Simulation summary

[optB88-vdW//rev-vdW-DF2] SiH adsorbed on the Mo(110) surface precovered with 10.7 × 10^14 O atoms/cm², surface cell area 1.12 nm² (remark: the same calculation in rev-vdW-DF2 missed its lab check on clean surfaces; the layer has a lower arrangement that the search missed): formation energy (against SiH4(g) and H2(g)) = -0.88 eV, change in adsorption energy from the clean surface (positive if weaker) = 0.51 eV
[HSE06] monoclinic ZrO2 (P2_1/c, no. 14), Ru replacing Zr (Ru_Zr), total magnetic moment 2 μB for q = 0 and 1 μB for q = -1 (remark: such values missed their lab check): relaxation energy (charge 0, from the geometry of charge -1) = 0.83 eV, Huang Rhys factor (charge 0, from the geometry of charge -1) = 14, effective phonon energy (charge 0, along the 0/-1 configuration coordinate) = 50 meV, relaxation energy (charge -1, from the geometry of charge 0) = 0.86 eV, Huang Rhys factor (charge -1, from the geometry of charge 0) = 15, effective phonon energy (charge -1, along the 0/-1 configuration coordinate) = 50 meV
[ωB97M-V//PBE0-D3(BJ)] gas-phase reaction InMe2(NEtMe) → InMe2(NHMe) + C2H4 (remark: not checked against measurements): reaction enthalpy at 298 K = 78.1 kJ/mol, Gibbs energy of reaction at 298 K and 1 bar = 29 kJ/mol, Gibbs energy of reaction at 500 K and 1 bar = -6 kJ/mol, Gibbs energy of reaction at 700 K and 1 bar = -41 kJ/mol
[r²SCAN+rVV10] zinc-doped Hf0.5Zr0.5O2 in the polar Pca2_1 phase, Zn on 3.12% of cation sites with compensating V_O on 1.56% of O sites, zero stress, single Zr16Hf15ZnO63 SQS, homogeneous polarization switching via Pbcm, O ions crossing the cation planes: volume per cation site (at the transition state) = 32.78 Å³, calculated band gap (at the transition state) = 3.7 eV
[r²SCAN+rVV10] amorphous HfO2 with 6.7 OH/nm², reaction O-H* + Hf(NEtMe)4 → O-Hf(NEtMe)3* + HNEtMe (Hf(NEtMe)4 = tetrakis(ethylmethylamido)hafnium) at a full inhibitor layer of acetic acid (bound by AcOH + OH* → C2H3O2* + H2O; 6.7 per nm²), less one molecule per cell,, 1.19 nm² supercell (remark: not checked against measurements; a surface atom is drawn up, over an unknown barrier; crowded by its periodic images; from a constrained structure, not a true saddle; one patch of a glass that a learned potential made; the true top may be higher): activation barrier (from the adsorbed state) = 0.94 eV
[r²SCAN ΔSCF on r²SCAN+rVV10 geometries] bare Ir(111), Hf atom (bonded to 3 N and 5 C) of intact adsorbed HfCp(NMe2)3, coverage 0.98 per nm² (remark: not checked against measurements; less sure for a transition metal in a compound): core-level Hf 4f7/2 binding-energy shift (relative to Hf bonded to 3 N and 5 C in gaseous HfCp(NMe2)3, after adding the adsorbate-free surface's work function) = 1.10 eV, initial-state part of the Hf 4f7/2 shift (relative to Hf bonded to 3 N and 5 C in gaseous HfCp(NMe2)3, after adding the adsorbate-free surface's work function) = 3.33 eV, final-state (screening) part of the Hf 4f7/2 shift (relative to Hf bonded to 3 N and 5 C in gaseous HfCp(NMe2)3, after adding the adsorbate-free surface's work function) = -2.23 eV
[r²SCAN+rVV10] α-quartz SiO2(0001) (9.7 geminal silanols per nm²) with adsorbed SiCl4, 0.70 intact molecules per nm² (remark: this method missed its lab check): adsorption energy (negative if bound) = -0.37 eV
[r2SCAN] amorphous 2:1:1 indium-gallium-zinc oxide, 36 In atoms, no defects, quench #1 (remark: not checked against measurements; a learned potential made the glass): mean initial-state In 1s binding-energy shift (of the 24 bonded to 5 O, relative to the mean of all) = 0.01 eV, mean initial-state In 1s binding-energy shift (of the 11 bonded to 6 O, relative to the mean of all) = -0.06 eV